Within vdW-DF, substitutional vanadium in rhodium metal in Fm-3m (doped with 3.7% vanadium) is found to have a density of states within about 0.4 eV of the Fermi level of 1.288 states/eV per atom.

Pd8Au3 in C2/m was studied in HSE06 (remark: doubtful: the cells may differ in a second way, such as a distortion that only some of them made, so their differences needn't come from the stated change), where its density of states within about 0.4 eV of the Fermi level equals 0.945 states/eV per atom.

C49 TiSi2 in Cmcm was studied in PBEsol, where its density of states within about 0.4 eV of the Fermi level equals 0.285 states/eV per atom.

Within HSE12s, the point defect Br_S (site 4 of 6) in ZrSnS3Se in Cm (doped with 8.33% bromine) is found to have a density of states within about 0.4 eV of the Fermi level of 0.104 states/eV per atom.

Within PBEsol, NbCo2 in P63/mmc is found to have a density of states within about 0.4 eV of the Fermi level of 1.468 states/eV per atom, a spin polarisation near the Fermi level of -5.45 % and a largest spin moment on one atom of 0.497 μB.

The point defect Si_As (next to 1 Al and 3 Ga) in Ga2Al2N3As in P1 (substituted fraction x = 1/4) was studied in r2SCAN+D3(BJ)-ATM, where its density of states within about 0.4 eV of the Fermi level equals 0.044 states/eV per atom.

The point defect Mg_Si (site 1 of 2) in diplatinum silicide in P31m (substituted fraction x = 1/9) was studied in HSE06, where its density of states within about 0.4 eV of the Fermi level equals 0.212 states/eV per atom.

Within LDA, Hg substituting for Ag (site 4 of 6) in AuAg3In2 in P3m1 (1 in 24) is found to have a density of states within about 0.4 eV of the Fermi level of 0.327 states/eV per atom.

Within r2SCAN, the point defect Au_Ag in Ba2RhAgN in P4/mmm (substituted fraction x = 1/6) is found to have a density of states within about 0.4 eV of the Fermi level of 0.388 states/eV per atom.

VNi14Ge in P4/mmm was studied in r2SCAN (remark: doubtful), where its density of states within about 0.4 eV of the Fermi level equals 1.004 states/eV per atom, its spin polarisation near the Fermi level equals -62.52 % and its largest spin moment on one atom equals 0.916 μB.

Ir2Sn in Pnma was studied in LDA, where its density of states within about 0.4 eV of the Fermi level equals 0.567 states/eV per atom.

AuAg2Sn in P4/mmm was studied in LDA (VWN), where its density of states within about 0.4 eV of the Fermi level equals 0.318 states/eV per atom.

Within PBEsol, the point defect Vac_V⁰ (site 1 of 2) in V4Mo3 in R-3m (periodic cell with 28 atoms) is found to have a density of states within about 0.4 eV of the Fermi level of 0.954 states/eV per atom.

Ti3VCo4 in P4/mmm was studied in PBEsol, where its density of states within about 0.4 eV of the Fermi level equals 1.167 states/eV per atom, its spin polarisation near the Fermi level equals 20.20 % and its largest spin moment on one atom equals 1.043 μB.

In substituting for Al in ScRhGaAl4 in P4/mmm (1 in 16) was studied in HSE06, where its density of states within about 0.4 eV of the Fermi level equals 0.232 states/eV per atom.

The point defect K_Cs in Cs2TcF6 in P-3m1 (doped with 25% potassium) was studied in MGGAC, where its density of states within about 0.4 eV of the Fermi level equals 0.932 states/eV per atom.

The point defect V_Ba⁰ (11-fold site) in Ba6RhSb2 in P31m (periodic cell with 27 atoms) was studied in vdW-DF3-opt1 (remark: doubtful: a label or description may not fit the structure that was computed), where its density of states within about 0.4 eV of the Fermi level equals 0.768 states/eV per atom.

The point defect Sb_Mo (site 2 of 2) in TiMo2S6 in Cm (substituted fraction x = 1/6) was studied in rVV10, where its density of states within about 0.4 eV of the Fermi level equals 0.393 states/eV per atom.

Within PBEsol, the point defect Sn_Ge⁰ (site 2 of 6) in ordered Sn0.25Ge0.75 in P3m1 (periodic cell with 32 atoms) is found to have a density of states within about 0.4 eV of the Fermi level of 0.174 states/eV per atom.

Within r2SCAN+rVV10+SOC, the point defect V_Rh⁰ in RhZnSb in F-43m (periodic cell with 24 atoms) is found to have a density of states within about 0.4 eV of the Fermi level of 0.525 states/eV per atom.

Within HSE06, the point defect Ga_Al in Zr2Al2Si2C5 in R-3m (doped with 25% gallium) is found to have a density of states within about 0.4 eV of the Fermi level of 0.101 states/eV per atom.

Ti2CoCu in Fm-3m was studied in LDA (VWN), where its density of states within about 0.4 eV of the Fermi level equals 1.218 states/eV per atom.

Within PBEsol, the point defect O_i⁰ in CaPt3Si in I4mm (periodic cell with 25 atoms) is found to have a density of states within about 0.4 eV of the Fermi level of 0.278 states/eV per atom.

Within r2SCAN, the point defect Ni_Pd (4-fold site) in La2Pd3IrSn4 in C222 (substituted fraction x = 1/9) is found to have a density of states within about 0.4 eV of the Fermi level of 0.563 states/eV per atom.

ordered Zr0.625Ti0.375N in P4/mmm was studied in rMS-RPBEl, where its density of states within about 0.4 eV of the Fermi level equals 0.371 states/eV per atom.

The point defect B_i⁰ in YPd6Cu6 in C2/m (periodic cell with 26 atoms) was studied in HSE06, where its density of states within about 0.4 eV of the Fermi level equals 0.255 states/eV per atom.

A neutral V-on-Ge antisite in V6AlGe in Pm-3 (32-atom cell) was studied in r2SCAN, where its density of states within about 0.4 eV of the Fermi level equals 1.177 states/eV per atom, its spin polarisation near the Fermi level equals -8.64 %, its net spin moment of the cell equals 7.186 μB and its largest spin moment on one atom equals 0.388 μB.

The point defect As_Si (next to 4 Ir and 1 Si) in La2Ir3RhSi4 in C222 (substituted fraction x = 1/12) was studied in PBEsol, where its density of states within about 0.4 eV of the Fermi level equals 0.423 states/eV per atom.

Within PBEsol, Rh3Ga5 in P-1 is found to have a density of states within about 0.4 eV of the Fermi level of 0.294 states/eV per atom.

BaVO2H in Pmmm was studied in r2SCAN, where its density of states within about 0.4 eV of the Fermi level equals 0.284 states/eV per atom, its spin polarisation near the Fermi level equals 99.01 % and its largest spin moment on one atom equals 1.816 μB.

Within r2SCAN+D3(BJ)-ATM, the point defect Cu_i⁰ in Si11C in P-4m2 (periodic cell with 48 atoms) is found to have a density of states within about 0.4 eV of the Fermi level of 0.104 states/eV per atom.

C14 Mg2Lu in P63/mmc was studied in PBEsol, where its density of states within about 0.4 eV of the Fermi level equals 0.940 states/eV per atom, its shear modulus (Hill average) equals 27.05 GPa, its Young's modulus (Hill average) equals 67.98 GPa, its elastic constant C11 equals 86.18 GPa, its elastic constant C12 equals 29.02 GPa and its elastic constant C13 equals 24.49 GPa.